Calculated properties

Within r2SCAN+rVV10, CaCd$_2$As$_2$(0001) grown on WS$_2$(0001) is found to have a work of separation of 0.47 J/m², a shortest distance across of 2.89 Å and an interface dipole of -0.72 eV.
Within HSE06, TiN(001)//In$_{0.5}$Ga$_{0.5}$As(001) interface, Mg on Ga/In site (1.44×10¹⁴ per cm²) (remark: the Fermi level reaches a band edge; an idealized interface; the same calculation in r2SCAN failed its lab check on Si and Ge) is found to have an electron barrier of 0.72 eV and a hole barrier of -0.09 eV.
Within r2SCAN with HSE06 band edges, IrTe2 on AlGaN2(0001) (remark: this method failed its lab check) is found to have an electron barrier of 1.40 eV and a hole barrier of 2.78 eV.
Within HSE06, Mg in place of Ga or In at the interface of In0.5Ga0.5As on InP(001) (1.43×10¹⁴ per cm²) is found to have a segregation energy (from the interior of InP) of -0.14 eV, a segregation energy (from the interior of In0.5Ga0.5As) of 0.07 eV and a partition energy (inside In0.5Ga0.5As less inside InP) of -0.21 eV.
Within r2SCAN+rVV10, Sn(100) on LaAlO3(10−10) (rhombohedral perovskite structure) is found to have a spacing of 2.22 Å.
Within r2SCAN, B in place of Si at the interface of Mo(110) on 4H-SiC(0001) (1.22×10¹⁴ per cm²) (remark: the reference site may not be converged; a lone dopant may differ; an idealized interface; this method failed its lab check on Si and Ge) is found to have a segregation energy (from the interior of 4H-SiC) of -1.28 eV.
the β-(Al$_x$Ga$_{1-x}$)$_2$O$_3$ (x = 0.375)/β-(Al$_x$Ga$_{1-x}$)$_2$O$_3$ (x = 0.125) interface, coherently strained to ($\bar{2}$01)-oriented β-Ga$_2$O$_3$ was studied in a dielectric-dependent hybrid with spin–orbit coupling (remark: this method failed a lab check: barrier for holes), where its hole barrier from the first layer into the second equals -0.083 eV.
single-layer arsenene contacted by Re(0001) was studied in r2SCAN+rVV10, where its unrelaxed work of separation equals 1.767 J/m², its spacing equals 2.415 Å, its work function of the contact equals 5.125 eV and its change of vacuum level on adding the sheet equals -0.723 eV.